Within HSE06-D3(BJ)//r2SCAN+rVV10, the reaction InMe3 → InMe2* + Me* (dissociative adsorption) on bare α-Al2O3(0001) (1.37 nm² cell) (remark: not checked against measurements; other bonds change too) is found to have an E_rxn of the product vs. separated reactants of -2.74 eV.

PCl3 adsorbate on the clean (111) surface of iridium (coverage 0.98 per nm², intact) was studied in r2SCAN+rVV10 (remark: this method missed its lab check; at best metastable, as a reacted form is lower in r2SCAN+rVV10), where its E_slab+ads − E_slab − E_ads,free equals -2.31 eV.

Within HSE06//r2SCAN+rVV10, a rearranged form of fluorinated monoclinic ZrO2(-111), with F, after replacing 0.8 O per nm² by 2 F each (1.33 nm² cell) (remark: a rebuilt layer, which a real surface needn't reach) is found to have an energy of the highest occupied electronic state in the slab's upper half, with the vacuum level at zero of -10.48 eV and a lowest unoccupied state in the upper half of the slab, referenced to the vacuum level of -4.03 eV.

Within HSE06, a platinum interstitial defect in diamond cubic Si (No. 227) (in the lowest form on its migration path) (remark: the same calculation in r2SCAN missed its lab check) is found to have a minimum principal component of the elastic dipole tensor for q = 0 (positive = expansive) of 7.6 eV, a second-largest principal component of the elastic dipole tensor for charge state 0 (positive if the defect expands the lattice) of 8.8 eV and a largest principal value of the elastic dipole tensor in charge state 0 (positive for lattice expansion) of 8.8 eV.

Within ωB97X-D3(BJ), gaseous OSiMe3 (name: trimethylsiloxyl radical) is found to have an unpaired spin population on silicon from Hirshfeld analysis of 0.05 and an unpaired spin population on oxygen from Hirshfeld analysis of 0.87.

F atom transfer from adsorbed AlH(CH3)2F to the Al-terminated Al3Ti(110) surface, leaving AlH(CH3)2* was studied in r2SCAN+rVV10//rev-vdW-DF2 (remark: the same calculation in rev-vdW-DF2 missed its lab check), where its forward barrier E_a,fwd, referenced to the adsorbed reactant equals 0.39 eV.

An O atom (bonded to 3 Ru of the surface) of reacted O3 (split into O (on Ru) and O2 (on Ru)) on Ru(0001) surface with a 1/4 ML p(2×2) oxygen adlayer in hcp hollow sites (coverage 0.99 per nm²) was studied in RPBE ΔSCF on r2SCAN+rVV10 geometries (remark: other products may be lower), where its oxygen 1s electron binding energy below the Fermi level after calibration against a single experimental peak equals 530.13 eV.

Within HISS, an oxygen-site vacancy in bixbyite In2O3 (No. 206) (net spin 0 μB at charge +2 and 1 μB at charge +1) (remark: from an extrapolated curve; such values missed their lab check) is found to have an E_rel (q = +1, from the q = +2 geometry) of 0.69 eV and a Huang–Rhys factor for lattice relaxation after the charge-state change +2 → +1, evaluated in charge state +1 of 26.

a shorted capacitor of wurtzite Al0.67Sc0.33N (0001) between Ti-ended TiN(111) electrodes (12 cation planes thick, ordered alloy with zigzag chains of the rarer cation, rock-salt TiN strained to fit the film, abrupt single-domain model) was studied in TASK on r2SCAN+rVV10 geometries (remark: the same calculation in HSE06 missed its lab check; the electrode is strained by up to 5.6%), where its φ_Bn at the interface where P points from the electrode into the film equals 0.93 eV, its φ_Bn at the interface where P points from the film into the electrode equals 2.10 eV, its hole SBH at the interface on the tail side of the polarization vector equals 3.08 eV and its Φ_p (P pointing toward the interface) equals 1.91 eV.

Carbon replacing oxygen in rocksalt MgO was studied in r2SCAN (remark: the spin is unsure), where its number of unpaired electrons (q = +4) equals 0.0, its number of unpaired electrons (q = +1) equals 3, its number of unpaired electrons (q = 0) equals 2, its number of unpaired electrons (q = -1) equals 1, its number of unpaired electrons (q = -2) equals 0.0 and its C site-projected magnetic moment inside the PAW augmentation sphere, defect charge +1 equals 1.23 Bohr magnetons.

the gas-phase reaction TaI5 + SiH4 → TaHI4 + SiH3I was studied in ωB97M-V//PBE0-D3(BJ) (remark: not checked against measurements), where its single-step enthalpy barrier at 298 K from separated reactants equals 62.0 kJ/mol, its single-step Gibbs energy of the transition state relative to separated reactants at 298 K and 1 bar equals 104 kJ/mol, its single-step Gibbs energy of the transition state relative to separated reactants at 500 K and 1 bar equals 133 kJ/mol and its single-step Gibbs energy of the transition state relative to separated reactants at 700 K and 1 bar equals 163 kJ/mol.

Within LAK on r2SCAN geometries, an O atom (bonded to 3 In; to 4 In without the defect; 3.30 Å from the defect) at an O vacancy holding two H (charge +2; as one H on metal and a hydroxyl; the missing O was bonded to 3 In and 1 Ga; nearest metals In at 2.2 Å, In at 2.2 Å, In at 2.3 Å, Ga at 2.4 Å and In at 3.1 Å) in amorphous In-Ga-Zn oxide (In:Ga:Zn = 4:1:1) (remark: such values missed their lab check; a learned potential made the glass) is found to have a ¹⁷O quadrupolar coupling constant C_Q of 2.80 MHz.

A pair made of a zinc-site vacancy and silicon replacing zinc in zincite (ZnO) (charge +2, spin 1, about Cs symmetry, nucleus: O with 3 Zn at 1.88 to 1.92 Å, 3.44 Å from the atom with the most spin) was studied in HSE06, where its isotropic ¹⁷O hyperfine constant A_iso equals -4.65 MHz, its ¹⁷O dipolar hyperfine coupling T (A∥ = a_iso + 2T) equals -3.31 MHz, its oxygen-17 quadrupole coupling constant (QCC) equals 2.67 MHz, its quadrupolar asymmetry parameter η_Q equals 0.01, its Voronoi spin population of the atom equals 0.042 electrons and its s-orbital spin population in the atom's PAW sphere equals 0.001 electrons.

Within DD-PBE0 on HSE06 geometries, a pair made of nitrogen replacing oxygen and nitrogen replacing oxygen in α-quartz SiO2 (charge -1, spin 1/2, about C1 symmetry, nucleus: O with 2 Si at 1.60 to 1.63 Å, 2.68 Å from the atom with the most spin) (remark: HSE06, which gave the structure, may spread the hole too far) is found to have an isotropic ¹⁷O hyperfine constant A_iso of -12.6 MHz, a ¹⁷O dipolar hyperfine coupling T (A∥ = a_iso + 2T) of -3.64 MHz, an oxygen-17 quadrupole coupling constant (QCC) of -5.38 MHz and a Voronoi spin population of the atom of 0.020 electrons.

Within HSE06 on r2SCAN geometries, a Zn atom (bonded to 5 O; 3.61 Å from the defect) at interstitial H (charge +1; as a hydroxyl; nearest metals Zn at 2.4 Å, Zn at 2.5 Å, Zn at 2.7 Å, Ga at 3.1 Å and Ga at 3.1 Å) in amorphous indium gallium zinc oxide with an atomic ratio of In:Ga:Zn = 1:2:1 (remark: such values missed their lab check; a learned potential made the glass) is found to have a ⁶⁷Zn quadrupole coupling constant (C_Q) of 13.6 MHz.

Si2H6* dissociation to 2 SiH3* on Mo(110) pre-covered with 8.9 Cl atoms/nm² (1.12 nm² cell) was studied in RPBE//rev-vdW-DF2 (remark: the layer rearranges into a higher form than its reference, and a lower one may exist; only an estimate, as no saddle converged), where its reverse E_a relative to isolated adsorbed products equals 0.47 eV and its apparent activation energy relative to the gas-phase reactant equals 2.71 eV.

Within PBE0-D3(BJ)//ωB97X-D3(BJ), the dissociative attachment process e + HOCH2CH2OH → H⁻ + HOCH2CH2O in the gas phase (parent molecule: ethylene glycol) (remark: not checked against measurements) is found to have a 0 K thermochemical threshold energy of 3.64 eV.

Within r2SCAN, polar orthorhombic (Pca21) ZrO2 with Ta on 12.5% of the cation sites and N on 6.25% of the anion sites (stress-free, one quasi-random Zr28Ta4O60N4 cell, uniform polarization reversal through the tetragonal structure) (remark: the same calculation in r2SCAN+rVV10 missed its lab check; real films switch at far lower fields) is found to have an intrinsic coercive field from the maximum slope of the switching path, forward of 7.3 MV/cm and an E_c (intrinsic, max. path slope, backward) of 11.7 MV/cm.

Within PBEsol on HSE06 geometries, interstitial Fe in monoclinic HfO2 (P21/c) (charge 0, spin 1, about C1 symmetry, nucleus: Hf with 7 O at 2.10 to 2.24 Å and 1 Fe at 2.73 Å, 2.73 Å from the atom with the most spin) is found to have a Voronoi spin population of the atom of -0.046 electrons.

the isolated neutral Ar–Rh diatomic system (lowest electronic state found, positive if the Rh end is positive) was studied in scalar-relativistic r2SCAN, where its net electric dipole at a pair distance of 0.6 Å equals -0.82 D, its net electric dipole at a pair distance of 0.7 Å equals -0.55 D, its net electric dipole at a pair distance of 0.8 Å equals 0.24 D, its net electric dipole at a pair distance of 0.9 Å equals 0.98 D, its net electric dipole at a pair distance of 1 Å equals 1.78 D and its net electric dipole at a pair distance of 1.1 Å equals 2.14 D.

Within harmonic transition-state theory on rev-vdW-DF2, the reaction SiF3N(CH3)2* → SiF2N(CH3)2* + F* on Ni-terminated δ-Ni2Si(100) (axes b < a < c) (remark: this method missed its lab check on barriers) is found to have a decadic logarithm of the forward rate coefficient in s⁻¹ at 200 °C of 2.1, a decadic logarithm of the forward rate coefficient in s⁻¹ at 300 °C of 3.8, a decadic logarithm of the forward rate coefficient in s⁻¹ at 400 °C of 5.0, a log10 k_b (s⁻¹ per site, unit coverages) at 300 °C of 2.3 and a log10 of the reactive sticking probability at 300 °C of -5.2.

Within LDA, polar orthorhombic (Pca21) HfO2 with Gd on 6.25% of the cation sites and compensating vacancies on 1.56% of the O sites ((111) film at +3% biaxial strain, one quasi-random Hf30Gd2O63 cell, single domain, axis 1 the long one and 3 along the polarization as counted from fluorite) (remark: not checked against measurements) is found to have an elastic stiffness C11 of 277 GPa, an elastic stiffness C22 of 362 GPa, an elastic stiffness C33 of 362 GPa, an elastic stiffness C23 of 104 GPa, an elastic stiffness C13 of 73 GPa and an elastic stiffness C12 of 93 GPa.

Ir single atom on defective free-standing 1H-TaS2 monolayer with one missing Ta atom was studied in RPBE on rev-vdW-DF2 geometries (remark: not checked against measurements; a trap on the path costs more to leave; leaving the opening costs more), where its cross-layer diffusion barrier starting at the landing site equals 0.03 eV.

Within transition-state theory on rev-vdW-DF2, Mg/graphene (single adatom) (remark: the same calculation in r2SCAN+rVV10 missed its lab check on barriers; the prefactor is assumed, and may be tenfold off; only a scale, as the barrier is under 3 kT) is found to have a single-path hopping rate in the most favorable direction at 25 °C of 5.7e+12 s⁻¹, a single-path hopping rate in the most favorable direction at 100 °C of 7.3e+12 s⁻¹, a single-path hopping rate in the most favorable direction at 250 °C of 1e+13 s⁻¹ and a single-path hopping rate in the most favorable direction at 400 °C of 1.4e+13 s⁻¹.

A substitutional cadmium dopant in fcc Pt was studied in PBEsol (remark: this method missed its lab check), where its ΔE_f at a hydrostatic volume change ΔV/V_0 = -1.5% equals 70 meV, its ΔE_f at a hydrostatic volume change ΔV/V_0 = +1.5% equals -72 meV, its formation energy shift under -2% in-plane biaxial strain on (111) equals 93 meV, its formation energy shift under +2% in-plane biaxial strain on (111) equals -50 meV, its formation energy change ΔE_form (uniaxial stress ∥ [100], -1% strain) equals 8 meV and its formation energy change ΔE_form (uniaxial stress ∥ [100], +1% strain) equals -8 meV.

Within r2SCAN, a Zn atom (neighbours O at 1.89, 1.94 and 2.02 Å; nearest metal In at 3.04 Å; 1.84 Å from the defect) at an O vacancy (charge +1; the missing O was bonded to 2 In and 2 Zn; nearest metals Zn at 1.8 Å, In at 2.2 Å, In at 2.5 Å, Zn at 2.6 Å and Ga at 3.3 Å) in amorphous In-Ga-Zn oxide (In:Ga:Zn = 1:1:2) (remark: not checked against measurements; a learned potential made the glass; the isotropic part lacks core polarization; this form is never the stable one in HSE06) is found to have an isotropic HFCC of ⁶⁷Zn of 132 MHz, a principal ⁶⁷Zn HFCC (smallest in magnitude) of 122 MHz, a principal ⁶⁷Zn HFCC (middle in magnitude) of 127 MHz and a largest-magnitude principal value of the ⁶⁷Zn hyperfine tensor of 146 MHz.

Within B2GP-PLYP-D3(BJ)//ωB97X-D3(BJ), the gas-phase dissociative ionization e⁻ + ZrF4(PMe3) → ZrF3(PMe3) + F⁺ + 2 e⁻ (remark: not checked against measurements) is found to have a 0 K thermochemical threshold energy of 24.07 eV.

Within r2SCAN on HSE06 geometries, a pair made of a hydrogen interstitial defect and a carbon-site vacancy in 3C-SiC (3C polytype, charge 0, spin 1/2, about C2v symmetry, nucleus: C with 4 Si at 1.88 to 1.89 Å, 4.7 Å from the atom with the most spin, mean of 2 alike) is found to have a Voronoi spin population of the atom of 0.012 electrons.

Within r2SCAN on HSE06 geometries, a nitrogen–gallium divacancy in alpha-GaN (charge -1, spin 1/2, about C1 symmetry, nucleus: Ga with 4 N at 1.92 to 1.96 Å, 1.92 Å from the atom with the most spin, the lower in isotropic coupling's size of 2 such) is found to have a C_Q(⁶⁹Ga) of 13.5 MHz and a Voronoi spin population of the atom of -0.007 electrons.

Within ωB97X-D3(BJ), the IrH(CO)3···CH2CHCH2SiH2SiH3 product complex formed by gas-phase ligand exchange between Ir(CH2CHCH2)(CO)3 and Si2H6 (singlet) is found to have a Si–C distance (bond formed in the reaction) of 1.88 Å and a Si-C Mayer bond order (bond formed by the reaction) of 1.06.

Within PBEsol, Ruddlesden-Popper Ca2HfO4 (stress-free, space group Pbca, the ideal Ruddlesden-Popper cell's axes a ≤ b, single domain at 0 K and fixed strain) is found to have a static relative permittivity along the a axis of 20.9, a total (electronic + ionic) dielectric constant along b of 20.9 and a static dielectric constant along c of 14.5.

Within rev-vdW-DF2, an adlayer of atomic H on Al/Ir-terminated IrAl(110) (1.02 nm² cell) is found to have a surface work function at 15.6 adsorbates/nm² of 3.89 eV, a mean Bader charge per adsorbate at 15.6 per nm² of -0.22 e, a surface work function at 17.6 adsorbates/nm² of 4.77 eV, a mean Bader charge per adsorbate at 17.6 per nm² of -0.26 e, a surface work function at 21.5 adsorbates/nm² of 5.12 eV and a mean Bader charge per adsorbate at 21.5 per nm² of -0.28 e.